Calculated properties

Crystal  Space group  System  Functional  Result  experiment
Zr₂Sc₂Co₃Ga  No. 99  2:2 superlattice  PBEsol  crystal density 6.777 g/cc; average distance from each atom to its closest neighbor 2.708 Å; a-axis lattice constant 3.130 Å; length of lattice vector c 12.98 Å; average distance from Sc to its 13 nearest neighbors 2.879 Å; average distance from Zr to its 13 nearest neighbors 2.899 Å  -
BaSrNi6  R-3m  1 + 1 superlattice  PBEsol  crystal density 6.616 g/cc; average distance from each atom to its closest neighbor 2.464 Å; a-axis lattice constant 4.040 Å; length of lattice vector c 30.73 Å; average distance from Ba to its 2 nearest neighbors 2.853 Å; average distance from Sr to its 2 nearest neighbors 2.785 Å  -
Hg₅ZnSeSTe₄  No. 156  2:2 superlattice  r2SCAN  crystal density 7.368 g/cc; average distance from each atom to its closest neighbor 2.677 Å; a-axis lattice constant 4.479 Å; length of lattice vector c 43.85 Å; avg. NN distance (S) 2.434 Å; avg. NN distance (Se) 2.552 Å  -
BaSrEuBi₂  No. 10  1:1 superlattice  PBEsol  crystal density 6.611 g/cc; average distance from each atom to its closest neighbor 3.352 Å; a-axis lattice constant 7.092 Å; lattice constant b 5.678 Å; length of lattice vector c 9.918 Å; interaxial angle β in the conventional cell 90.52 °  -
Li₄AgAuSb₂  No. 115  1:1 superlattice  r2SCAN  crystal density 6.725 g/cc; average distance from each atom to its closest neighbor 2.820 Å; a-axis lattice constant 4.655 Å; length of lattice vector c 6.565 Å; average distance from Au to its 8 nearest neighbors 2.823 Å; average distance from Ag to its 8 nearest neighbors 2.874 Å  -
Nb₆InSn  No. 200  1:1 superlattice  r2SCAN  crystal density 8.805 g/cc; average distance from each atom to its closest neighbor 2.712 Å; a-axis lattice constant 5.303 Å; average distance from Sn to its 12 nearest neighbors 2.959 Å; average distance from In to its 12 nearest neighbors 2.970 Å  -
FePtNi  No. 187  -  PBEsol  crystal density 13.75 g/cc; average distance from each atom to its closest neighbor 2.435 Å; a-axis lattice constant 4.074 Å; length of lattice vector c 2.602 Å; average distance from Fe to its 11 nearest neighbors 2.581 Å  -
silver thiogallate (AgGaS₂)  No. 156  -  HSE06  crystal density 5.287 g/cc; average distance from each atom to its closest neighbor 2.446 Å; a-axis lattice constant 3.576 Å; length of lattice vector c 6.856 Å; average distance from Ga to its 6 nearest neighbors 2.466 Å  AgGaS2 (I-42d): density 4.58 g/cm³
VWIr4  P2/c  2 + 2 superlattice  r2SCAN  crystal density 19.48 g/cc; average distance from each atom to its closest neighbor 2.647 Å; a-axis lattice constant 6.512 Å; lattice constant b 5.469 Å; length of lattice vector c 9.927 Å; interaxial angle β in the conventional cell 104.5 °  -
Sc₂Ru  No. 123  -  r2SCAN  crystal density 5.407 g/cc; a-axis lattice constant 3.236 Å; length of lattice vector c 11.21 Å; average distance from Sc to its 8 nearest neighbors 3.010 Å  -
Lu₃InC  No. 221  -  r2SCAN  crystal density 9.995 g/cc; average distance from each atom to its closest neighbor 2.581 Å; a-axis lattice constant 4.766 Å; average distance from In to its 12 nearest neighbors 3.370 Å  -
HfTiRhAu₃  No. 99  1:1 superlattice  r2SCAN  crystal density 15.00 g/cc; average distance from each atom to its closest neighbor 2.773 Å; a-axis lattice constant 3.435 Å; length of lattice vector c 8.635 Å; average distance from Hf to its 10 nearest neighbors 2.845 Å; average distance from Ti to its 10 nearest neighbors 2.811 Å  -